DFT results

crystal	space group	system	method	remark	result
amorphous Al2O3 with 7.2 F per nm²	-	inhibitor layer of aniline (bound by aniline → aniline*), 1.11 nm² cell	ωB97M-V//r2SCAN+rVV10	r2SCAN+rVV10 missed its lab check on layers' densities and losses; one more molecule would fit; one patch of a glass that a learned potential made; the slab has a lower form	reaction energy per added molecule (from 0 to 0.9 per nm²) -2.11 eV; reaction energy per added molecule (from 0.9 to 1.8 per nm²) -1.25 eV
a 2-atom Pt cluster on bare cubic TaN(100), distorted	-	lowest form found, unreacted with the surface	r2SCAN+rVV10	this method missed its lab check; rests on an intact structure that is metastable against reacting with the surface; the slab's magnetism may be an artefact; a soft, vacancy-free slab, unlike the real crystal	energy per atom relative to the bulk metal 0.79 eV; binding energy per atom against free atoms (positive if bound) 5.32 eV
dissociation of adsorbed SiH4 into adsorbed SiH3 and H on O-covered, Si-terminated tetragonal MoSi2(112) (12.1 O nm⁻²)	-	surface cell area 1.24 nm²	rev-vdW-DF2	this method missed its lab check on clean surfaces' barriers; the layer has a lower arrangement that the search missed; the barrier may be too high, as the path starts above the reactants' lowest state; the surface itself rearranges; the layer rearranges into a higher form than its reference, and a lower one may exist; may include a further rebuilding of the surface	energy of the transition state relative to the gas-phase reactant 0.88 eV
alpha-quartz O2Si	No. 154	substitutional phosphorus on the silicon site (P(Si)), charge +1, C2 symmetry, atom: the defect's P, with 4 O as neighbours	DFT-r2SCAN	-	single-atom (Einstein) wavenumber (stiffest axis, with all other atoms held) 780 cm-1; single-atom (Einstein) wavenumber (middle axis, with all other atoms held) 759 cm-1; single-atom (Einstein) wavenumber (softest axis, with all other atoms held) 751 cm-1
zinc–bromine neutral-atom pair in isolation	-	lowest electronic state obtained, classical binary collision, repulsive part of the potential only, energy in the centre-of-mass frame	scalar-relativistic PBE0	not checked against measurements	momentum-transfer cross section (at 100 eV) 3.80 Å²; momentum-transfer cross section (at 300 eV) 2.38 Å²; momentum-transfer cross section (at 1000 eV) 1.35 Å²; momentum-transfer cross section (at 3000 eV) 0.693 Å²
elementary step CH2C(O)CHC(CH2)O* + O* → CH2C(O)CHC(CH)O* + OH* on Rh(211)	-	-	optB88-vdW//rev-vdW-DF2	the same calculation in rev-vdW-DF2 missed its lab check	activation barrier from the separately adsorbed reactants 1.49 eV
WCl6 adsorbed on bare Co(0001)	-	coverage 1.19 per nm², reacted: split into WCl4 (on Co) and 2 × Cl (on Co), 2 W-Cl bonds opened	r2SCAN+rVV10	this method missed its lab check; other products may be lower	reactive adsorption energy from the gas (negative if exothermic) -5.79 eV
gas-phase reaction Hf(CH3)2Cp2 + cyclo[OSiH2OSiH2] → Hf(OSiH2OSiH2CH3)(CH3)Cp2	-	second reactant: a molecular model of a siloxane ring of two Si; surface modeled: silica	ωB97X-D3(BJ)	-	Hf-C distance (broken bond, in the product) 4.89 Å; Hf-C Mayer bond order (broken bond, in the product) 0.00; Hf-O distance (new bond in the product) 1.99 Å; Hf-O Mayer bond order (new bond in the product) 0.90; Si-C distance (new bond in the product) 1.86 Å; Si-C Mayer bond order (new bond in the product) 1.12
aluminum–chromium neutral-atom pair in isolation	-	state: lowest found, ratio: interaction energy / unscreened nuclear repulsion energy	scalar-relativistic r2SCAN	not checked against measurements	screening function (1.6 Å apart) 0.00189; screening function (1.8 Å apart) 0.000781; screening function (2 Å apart) 0.000105; screening function (2.2 Å apart) -0.000273; screening function (2.4 Å apart) -0.000492
first transition state in the aqueous cleavage of the Si-Si bond of Si(OSiH3)(SiH3)(OH)-SiH3 (a cluster model of silicon with oxygen) by HF	-	3 further explicit waters, etchant at 1 mol/L, associative path; at this point: Si-F forms and 2 H transfers	B3LYP-D4/C-PCM	-	Si-Si distance (bond to the leaving group) 2.348 Å; magnitude of the imaginary frequency 533 cm-1; Si-F distance (forming bond) 2.054 Å; angle between the forming bond and the bond to the leaving group 81 degrees
4H-CSi	-	substitutional selenium on the carbon site (Se(C)), 4H polytype, C(h) site, q = 0, defect concentration 1×10²⁰ cm⁻³	HSE06 (partly with r2SCAN force constants) + T-matrix and Boltzmann transport	the same calculation in r2SCAN missed its lab check; from a small supercell, whose images affect the defect strongly	mean phonon-defect scattering rate from the mass change alone (2 THz) 0.47 ns⁻¹; mean phonon-defect scattering rate from the mass change alone (3 THz) 3.1 ns⁻¹; mean phonon-defect scattering rate from the mass change alone (4 THz) 15 ns⁻¹; mean phonon-defect scattering rate from the mass change alone (6 THz) 240 ns⁻¹; mean phonon-defect scattering rate from the mass change alone (8 THz) 110 ns⁻¹; mean phonon-defect scattering rate from the mass change alone (12 THz) 64 ns⁻¹
gas-phase reaction In(OEt)3 + NH3 → In(NH2)(OEt)2 + EtOH	-	-	PBE0-D3(BJ)	-	magnitude of the transition state's imaginary frequency 1081 cm-1; N-H distance in the transition state (breaking bond) 1.324 Å; In-O distance in the transition state (breaking bond) 2.178 Å; O-H distance in the transition state (forming bond) 1.196 Å; In-N distance in the transition state (forming bond) 2.152 Å
zinc-blende AsIn	-	substitutional platinum on the indium site (Pt(In))	DD-RSH-CAM	this method missed its lab check on levels	zero phonon line (hole capture at charge 0) 0.28 eV; relaxation energy (hole capture at charge 0) 0.15 eV; mean phonon energy (hole capture at charge 0) 17 meV; lower bound on the Huang Rhys factor (hole capture at charge 0) 8.8; classical barrier to nonradiative capture (hole capture at charge 0) 0.03 eV
vapor-phase elimination of atomic F from BFI to give BI	-	-	CCSD(T)//ωB97X-D3(BJ)	not checked against measurements	bond dissociation energy at 0 K 5.50 eV
amorphous phase of InGaZnO4 (3 K/ps quench)	-	O atom (bonded to 1 Ga and 2 Zn; 2.85 Å from the defect) at an O vacancy (charge +2; the missing O was bonded to 3 In; nearest metals In at 2.2 Å, In at 2.3 Å, In at 2.4 Å, Zn at 2.8 Å and Ga at 3.4 Å)	LAK on r2SCAN geometries	such values missed their lab check; a learned potential made the glass; includes a lasting rearrangement of the glass	quadrupole coupling C_Q of ¹⁷O 3.80 MHz
Ru(0001) (clean surface)	-	surface Ru atom (bonded to 2 H and 9 Ru; level with the adsorbate-free surface's top heavy atom) beside the adsorbed product of the step SiH2* → SiH* + H* (earlier: SiH4 dissociates at its bond to H, then the fragment gives H to the face), θ = 0.99 nm⁻²	r2SCAN on r2SCAN+rVV10 geometries	one H had left the Si atom beforehand, which the equation doesn't show; the product may have lower forms	Bader charge of Ru (ground state) 0.09 e; Bader charge of Ru (with the core hole, counting its charge) -0.21 e
surface decomposition of NH3* to NH2* + H* on the Si termination of NiSi2(111)	-	-	rev-vdW-DF2	not checked against measurements	reaction energy (each species adsorbed separately) -0.27 eV
aqueous conversion of [Ag(C2O4)(H2O)2]⁻ (roughly tetrahedral, singlet, ligand bound by 2 carboxyl O) to [Ag(C2O4)(H2O)]⁻ (trigonal planar, singlet, ligand bound by 2 carboxyl O)	-	balanced by liquid water; ligand, in any protonation state: oxalate	LC-ωPBE-D3(BJ)/SMD//B3LYP-D4 with no outer waters	not checked against measurements	standard Gibbs energy change at 25 °C -7.4 kJ/mol
TiN(111) terminated by a full O overlayer where the next N plane would sit, with one H per three O	-	reaction O-H* + MoO2Br2 → O-MoOBr2(OH)*, lateral cell area 0.93 nm², under 10 Pa of gas	transition-state theory on rev-vdW-DF2//r2SCAN+rVV10	this method missed its lab check on sticking probabilities; crowded by its periodic images; the adsorbed molecule is an ion	log10 of the rate constant of the reaction from the adsorbed state in s⁻¹ (250 °C) 12.4; log10 of the forward rate per site in s⁻¹, ignoring the reverse reaction (250 °C) 4.1
amorphous indium gallium oxide with an atomic In:Ga ratio of 3:1	-	In atom (neighbours O at 2.12, 2.12, 2.13 and 2.18 Å; H at 1.80 Å; nearest metal Ga at 3.12 Å; 1.8 Å from the defect) at interstitial H (charge -1; as H on metal; nearest metals In at 1.8 Å, In at 2.0 Å, Ga at 2.8 Å, In at 3.0 Å and Ga at 3.1 Å)	LAK ΔSCF on r2SCAN geometries	not checked against measurements; a learned potential made the glass; usually not the lowest form at this charge; without the cell's charged background, about 0.2 eV higher per unit of positive charge	core-level In 3d binding-energy shift (relative to its element's mean in the defect-free film) -0.22 eV
an isolated pair of neutral Ca and Os atoms	-	lowest electronic state found, head-on collision, by centre-of-mass energy	scalar-relativistic CCSD(T)	not checked against measurements; lacks spin-orbit coupling, which matters here	distance of closest approach (at 3 eV) 1.755 Å; distance of closest approach (at 10 eV) 1.535 Å; distance of closest approach (at 30 eV) 1.321 Å; distance of closest approach (at 100 eV) 1.069 Å
amorphous indium zinc oxide with an atomic In:Zn ratio of 1:2	-	H atom (neighbours Zn at 1.74 Å (which has 3 O), Zn at 1.85 Å (4 O), In at 2.04 Å (4 O); nearest O at 2.58 and 2.65 Å) at an O vacancy holding one H (charge 0; as H on metal; the missing O was bonded to 1 In and 2 Zn; nearest metals Zn at 1.8 Å, Zn at 2.0 Å, In at 2.1 Å, In at 3.2 Å and Zn at 3.3 Å)	LAK on r2SCAN geometries	a learned potential made the glass; it may ionize in a larger cell; this form is never the stable one in HSE06	net s spin on the atom (in its PAW sphere) 0.003 electrons
an isolated pair of neutral Br and Sn atoms	-	lowest electronic state found, the interaction energy over the bare nuclei's repulsion	scalar-relativistic r2SCAN	not checked against measurements	screening function (0.3 Å apart) 0.124; screening function (0.35 Å apart) 0.0983; screening function (0.4 Å apart) 0.0793; screening function (0.45 Å apart) 0.0628; screening function (0.5 Å apart) 0.0505; screening function (0.6 Å apart) 0.0344
hydrogen-terminated Si(001)-2×1 surface, in-plane strain −3.0% (positive = tensile)	-	reaction H* + H* → H2(g) (recombinative desorption) with one atom from each of two neighbouring top atoms that aren't dimerised (SiH-H and SiH-H), 2.22 nm² surface cell	HSE06-D3(BJ)//r2SCAN+rVV10	r2SCAN+rVV10 missed its lab check on barriers; a lower path may exist	activation barrier 2.61 eV; reverse barrier (from the adsorbed products) 2.51 eV
Cu2O(100) with a bridging OH density of 5.6 nm⁻², as a model of the native oxide on Cu	-	bis(ethylcyclopentadienyl)ruthenium adsorbed on a full inhibitor layer of acetic acid (bound by AcOH + OH* → C2H3O2* + H2O; 5.6 per nm²), less one molecule per cell,, lateral cell area 1.43 nm², under 10 Pa of gas	transition-state theory on HSE06-D3(BJ)//r2SCAN+rVV10	not checked against measurements; with estimated vibrations	log10 of the equilibrium fractional coverage by the intact molecule, ignoring reactions (250 °C) -7.5
B4 OZn	-	substitutional tin on the zinc site neighboring a vacant zinc site (Sn(Zn)–Va(Zn)), charge +1, spin 1/2, about C1 symmetry, nucleus: Zn with 4 O at 1.97 to 1.98 Å, 3.55 Å from the atom with the most spin	PBEsol on HSE06 geometries	the isotropic part lacks core polarization	isotropic ⁶⁷Zn hyperfine coupling a -3.64 MHz; axial ⁶⁷Zn hyperfine coupling b (A∥ = a + 2b) -0.59 MHz
initially bare amorphous HfO2, after adsorbing 0.8 HF per nm²	-	1.20 nm² cell	r2SCAN+rVV10	one patch of a glass that a learned potential made	mean Bader charge before the modification (surface Hf bonded to 1 F of the added atoms) 2.67 e; mean Bader charge after the modification (surface Hf bonded to 1 F of the added atoms) 2.75 e; mean length of the intact back bonds to O before the modification (surface Hf bonded to 1 F of the added atoms) 2.064 Å; mean length of the intact back bonds to O after the modification (surface Hf bonded to 1 F of the added atoms) 2.147 Å
the reaction CH3C(C)CH3* → CH3C(C)CH2* + H* on Ir(111)	-	-	RPBE//rev-vdW-DF2	-	activation barrier from the adsorbed reactant 0.89 eV
Al3Ti(110) slab with one Br atom substituted at the Ti site 4.0 Å below its Al-terminated surface	-	Br displaced from the lattice site after relaxation	r2SCAN+rVV10 on rescaled rev-vdW-DF2 geometries	the same calculation in rev-vdW-DF2 missed its lab check on pure metals; a host atom moved far off its site	substitution energy (Br taken from gaseous HBr minus ½ H2, Ti returned to solid Ti) 3.60 eV
gaseous WO2S⁻	-	doublet, anion of: dioxosulfidotungsten	ωB97X-D3(BJ)	-	harmonic wavenumber (mode 1 of 6 in ascending order) 67 cm-1; harmonic wavenumber (mode 2 of 6 in ascending order) 203 cm-1; harmonic wavenumber (mode 3 of 6 in ascending order) 304 cm-1; harmonic wavenumber (mode 4 of 6 in ascending order) 517 cm-1; harmonic wavenumber (mode 5 of 6 in ascending order) 938 cm-1; harmonic wavenumber (mode 6 of 6 in ascending order) 988 cm-1
GaN(0001), with OH on three in four of the top Ga atoms and H2O on the rest	-	band of the O-H stretch of hydrogen-bonded OH bonded to Ga (one mode per cell), 1.0 nm² cell	rev-vdW-DF2	the slab has an unscreened polarization field	mean length of the stretching bonds 0.983 Å
gas-phase reaction SiCl3N(C(CH3)(NCH(CH3)2))(CH(CH3)2) → SiCl3N(C(CH3)(NCHCH3))(CH(CH3)2) + CH3	-	-	ωB97M-V//PBE0-D3(BJ)	not checked against measurements	reaction enthalpy at 298 K 323.8 kJ/mol